| formula | system | functional | remark | result |
|---|---|---|---|---|
| amorphous GaF3 | ligand transfer F* + SiHCl(CH3)2 → Cl* + SiHF(CH3)2, which hands Cl to a top Ga atom (originally bonded to 5 F), 1.39 nm² cell | ωB97M-V//r2SCAN+rVV10 | not checked against measurements; one site of one small amorphous model | ΔE of the deepest bound state found vs. the separated reactants -1.42 eV; ΔE_rxn from the most strongly bound state found to the separated products 0.64 eV |
| (01-12) surface of α-AlF3 at its pentacoordinate site | ligand transfer F* + AlCl(CH3)2 → Cl* + AlF(CH3)2, which hands Cl to a top Al atom (originally bonded to 5 F), 1.92 nm² supercell | RPBE//r2SCAN+rVV10 | not checked against measurements | ΔE of the deepest bound state found vs. the separated reactants -1.46 eV |
| fluorinated wz-ZnO(10-10), 11.9 F nm⁻² | ligand transfer F* + GeCl4 → Cl* + GeFCl3, which hands Cl to a top Zn atom (originally bonded to 4 F and 1 O), 1.34 nm² supercell | rev-vdW-DF2//r2SCAN+rVV10 | not checked against measurements; the surface is metastable, as it has a lower form | ΔE of the deepest bound state found vs. the separated reactants -0.90 eV; ΔE_rxn from the most strongly bound state found to the separated products 0.50 eV |